Crystal, Symmetry, Functional, ΔE vs. Pm order [meV atom⁻¹]
Ba₂SrCaSe₃S, "P1, #1", HSE06, 2.419